First-principles data

Co2CaO3 (Cmmm); MACE-MPA-0 (machine-learned potential); volume: 12.6 Å³/atom
BaLi4Bi2 (R-3m); GGA-PBEsol; volume: 25.5 Å³/atom